Computed values

formula, space group, theory, result
Al2GaN3, P3m1, PET-OMAD-S (machine-learned potential), mean lattice thermal conductivity at 300 K 129.6 W/(m K); lattice thermal conductivity across the c axis at 300 K 152.8 W/(m K); lattice thermal conductivity along the c axis at 300 K 83.24 W/(m K); mean lattice thermal conductivity at 300 K with a single isotope of each element 136.5 W/(m K)
Au3KNa2Sb2, R-3m, PET-OMAD-S (machine-learned potential), volume 25.6 Å³/atom